crystal, symmetry, case, theory, result
cubic Co20Al3B6, Fm-3m, -, GGA-PBEsol, formation energy per atom -0.33 eV per atom
tetragonal potassium tetraperoxotantalate (K3Ta(O2)4), I-42m, -, r²SCAN+rVV10, density 4.04 g/cm^3; formation energy with respect to competing phases 129 meV atom⁻¹; E_coh 4.45 eV per atom
cubic In32CP31, P-43m, (1 1 0)-oriented surface, r²SCAN+rVV10, surface energy γ 0.86 J/m^2
cubic Nd3ZnN, Pm-3m, -, r²SCAN, density 6.90 g/cm^3; formation energy with respect to competing phases 72 meV atom⁻¹; total density of states (TDOS) at E_F 0.67 per eV per atom